Simulation summary

Experiment gives unstrained Mg3Sb2 (P-3m1) a band gap of 0.8 eV. Within GW (G0W0@PBEsol), trimagnesium diantimonide (Mg3Sb2) (P-3m1) (-2.25% biaxial strain parallel to (0001)) is found to have a calculated bandgap energy of 0.7 eV.

Within LDA, Bi5SbSe6 (P3m1) ([1-100], [0001] shear strain component = +2.25%) is found to have a calculated bandgap energy of 0.0 eV.

Within PBEsol, In5PSb4 (R3m) is found to have a calculated bandgap energy of 0.0 eV.

the Na-Cd-Sn compound Na2CdSn (P63/mmc) was studied in r²SCAN, where its calculated bandgap energy equals 0.0 eV.

Within LDA, an atomically thin sheet of thallium oxide Tl4O3 is found to have a calculated bandgap energy of 0.9 eV.

In the lab, PtSi (phase not stated) shows a band gap of 0 eV (metallic, no gap). Within LDA, platinum monosilicide (PtSi) (P213) is found to have a calculated bandgap energy of 0.0 eV.

Experiment gives CaBi3 (Pm-3m) a band gap of 0 eV (a metal, no gap). the Ca-Bi compound CaBi3 (Pm-3m) was studied in LDA (VWN), where its calculated bandgap energy equals 0.0 eV.

Within revTPSS, HfGeO4 (Cmmm) is found to have a calculated bandgap energy of 1.6 eV.

the Pd-Ni-Cu-Sn compound PdNi6Cu2Sn3 (P-3m1) (-3% biaxial strain parallel to (0001)) was studied in PBEsol, where its calculated bandgap energy equals 0.0 eV.

Within GW (G0W0@PBE), bismuth antimonate (BiSbO4) (Cmmm) (+2.4% axial strain in the [001] direction) is found to have a calculated bandgap energy of 1.5 eV.

the Rh-Ni compound RhNi2 (P-3m1) was studied in PBE, where its calculated bandgap energy equals 0.0 eV.

Within r2SCAN+rVV10, MnFePt2 (I-4m2) (-0.5% uniaxial strain along [001]) is found to have a calculated bandgap energy of 0.0 eV.

Within PBEsol, an atomically thin sheet of platinum(IV) selenide (PtSe2) is found to have a calculated bandgap energy of 1.4 eV.

Hf4Zr2SiGeO16 (P-4m2) was studied in r²SCAN, where its calculated bandgap energy equals 4.4 eV.

SbAlPAs (P3m1) was studied in HSE06, where its calculated bandgap energy equals 0.4 eV.

Ge2Sc2Se5 (P-3m1) (lattice fixed to that of Ge2Ga2Se5) was studied in LDA, where its calculated bandgap energy equals 0.7 eV.

Experimentally, unstrained Al2S3 (P61) has a band gap of 4.1 eV. Al2S3 (R-3c) (+1.5% biaxial strain in the (0001) plane) was studied in HSE06@PBE, where its calculated bandgap energy equals 3.4 eV.

the strontium gallium nitride Sr6GaN5 (P63/mcm) was studied in r2SCAN+D3(BJ), where its calculated bandgap energy equals 0.5 eV.

TaW3Se4Te4 (Pmm2) was studied in PBE+D3(BJ), where its calculated bandgap energy equals 0.0 eV.

Within PBE0@PBE, the yttrium gallium aluminum nitride Y2GaAl3N6 (Cm) is found to have a calculated bandgap energy of 4.1 eV.

Within AM05, GaInAsSb (Pmm2) is found to have a calculated bandgap energy of 0.0 eV.

Experimentally, unstrained NaF (Fm-3m) has a band gap of 11.5 eV. Within GW (G0W0@PBE), rock-salt sodium fluoride (-2% axial strain in the [110] direction) is found to have a calculated bandgap energy of 10.4 eV.

Within HSE06@PBE, lead(II) zirconate (PbZrO3) (Amm2) is found to have a calculated bandgap energy of 3.7 eV.

Sr2GeMnO6 (P-3m1) was studied in PBEsol0 (remark: not the ground state), where its calculated bandgap energy equals 4.7 eV.